an isolated slab of 6 cation layers cleaved from bulk brookite TiO2 parallel to (100) (top and bottom surfaces each with 1 × (3 O removed, 2 N put in their place) per 28 Å² in-plane cell, indices in the 9.2 × 5.4 × 5.1 Å basis) was studied in r²SCAN+rVV10 (remark: not checked against measurements), where its mean bond length of N bound to 3 cations (at the surface) equals 1.92 Å, its mean Bader charge of N bound to 3 cations (at the surface) equals -1.27 e, its mean bond length of N bound to 4 cations (at the surface) equals 2.06 Å, its mean Bader charge of N bound to 4 cations (at the surface) equals -1.54 e, its mean bond length of O bound to 2 cations (at the surface) equals 1.86 Å and its mean Bader charge of O bound to 2 cations (at the surface) equals -1.09 e.
a free-standing (0001) film of 6 cation layers cut from wurtzite (P63mc) AlN (2×2 cell, with 2 × (NH2⁻ added on the positive face and H⁺ added on the negative face) per 33 Å² cell) was studied in r²SCAN+rVV10 (remark: not checked against measurements), where its mean bond length of N bound to 3 cations (at the polarization's negative face) equals 1.79 Å, its mean Bader charge of N bound to 3 cations (at the polarization's negative face) equals -2.35 e, its mean bond length of NH bound to 3 cations (at the polarization's negative face) equals 1.89 Å and its mean Bader charge of NH bound to 3 cations (at the polarization's negative face) equals -1.63 e.
a wurtzite GaN (0001) slab model (space group P63mc, 10 cation layers, no substrate) (2×2 supercell, 3 F⁻ adsorbed on the positive surface and as many H⁺ on the negative surface per 35 Å² cell) was studied in r²SCAN+rVV10 (remark: not checked against measurements), where its mean bond length of N bound to 3 cations (at the polarization's negative face) equals 1.88 Å, its mean Bader charge of N bound to 3 cations (at the polarization's negative face) equals -1.60 e, its mean bond length of NH bound to 3 cations (at the polarization's negative face) equals 1.96 Å and its mean Bader charge of NH bound to 3 cations (at the polarization's negative face) equals -1.10 e.
Within r²SCAN+rVV10, a free-standing (111) film of 5 cation layers cut from polar orthorhombic (Pca21) HfO2 (polar axis c, with 4 × (O replaced by NH) on each face per 45 Å² cell) (remark: not checked against measurements) is found to have a mean bond length of N bound to 3 cations (at the polarization's positive face) of 2.12 Å, a mean Bader charge of N bound to 3 cations (at the polarization's positive face) of -1.73 e, a mean bond length of NH bound to 3 cations (at the polarization's positive face) of 2.28 Å, a mean Bader charge of NH bound to 3 cations (at the polarization's positive face) of -1.26 e, a mean bond length of NH2 bound to 2 cations (at the polarization's positive face) of 2.31 Å and a mean Bader charge of NH2 bound to 2 cations (at the polarization's positive face) of -0.67 e.